DFT results

| formula | method | Nb–N distance in the transition state, breaking bond [Å] | nitrogen-hydrogen distance in the activated complex (bond being formed) [Å] | TS imaginary mode frequency with a frozen slab (absolute value) [1/cm] | net QTAIM charge on the adsorbate in the transition state [e] | zero-point energy contribution to the forward activation barrier [eV] |
|---|---|---|---|---|---|---|
| reaction Nb(N(CH3)2)2* + H* → Nb(N(CH3)2)* + HN(CH3)2* on Si-terminated NbSi2(10-12) | rev-vdW-DF2 | 3.66 | 1.57 | 893 | -0.13 | -0.12 |